Computed values

We ran DFT (r2SCAN) on the Σ7 (321)[-111] symmetric tilt grain boundary in bcc Mo (laterally clamped tension normal to the boundary at 0 K, bicrystal with 30 sites, least width 2.7 Å, boundary spacing 13 Å, 450 eV energy cutoff, clean bicrystal length as gauge length, tension counted positive) and found that its axial stress at an applied strain of 0% is 0.0 GPa, its axial stress at an applied strain of 3% is 9.7 GPa, its axial stress at an applied strain of 6% is 17.5 GPa, its axial stress at an applied strain of 9% is 23.4 GPa and its axial stress at an applied strain of 9.75% is 24.6 GPa.
We ran RPBE on Cd substituting for Al at the Σ5 (210)[001] symmetric tilt grain boundary in fcc Al (one Cd atom per 0.18 nm² of boundary, pulled along its normal at 0 K with the lateral lattice held, 32-site bicrystal 4.0 Å across at its narrowest with boundaries 15 Å apart, strain counted from the clean bicrystal's length, tension positive) (remark: not fully relaxed) and found that its axial stress at an applied strain of 15% is 3.1 GPa.
When the C interstitial at the Σ3 [11̄0](111) symmetrical tilt boundary of bcc W (boundary area 0.17 nm² per carbon atom, laterally clamped tension normal to the boundary at 0 K, bicrystal with 30 sites, least width 4.5 Å, boundary spacing 14 Å, clean bicrystal length as gauge length, tension counted positive) is calculated with RPBE (remark: not fully relaxed; a rearranged structure's, as it has already given way in part), the axial stress at an applied strain of 27% is 28.7 GPa.
We ran RPBE on a substitutional thorium impurity at the Σ5 (210)[001] symmetric tilt grain boundary in face-centered cubic iridium (boundary area 0.17 nm² per thorium atom, laterally clamped tension normal to the boundary at 0 K, bicrystal with 30 sites, least width 3.9 Å, boundary spacing 13 Å, clean bicrystal length as gauge length, tension counted positive) and found that its axial stress at an applied strain of 0% is -26.5 GPa, its axial stress at an applied strain of 3% is -11.0 GPa, its axial stress at an applied strain of 6% is 1.3 GPa, its axial stress at an applied strain of 9% is 10.5 GPa, its axial stress at an applied strain of 12% is 16.9 GPa and its axial stress at an applied strain of 15% is 20.8 GPa.
We ran DFT (r2SCAN) on interstitial O at the Σ5 (210)[001] symmetric tilt grain boundary in fcc Cu (boundary area 0.14 nm² per oxygen atom, laterally clamped tension normal to the boundary at 0 K, bicrystal with 30 sites, least width 3.6 Å, boundary spacing 12 Å, clean bicrystal length as gauge length, tension counted positive) (remark: not fully relaxed; a rearranged structure's, as it has already given way in part) and found that its axial stress at an applied strain of 15% is 6.6 GPa.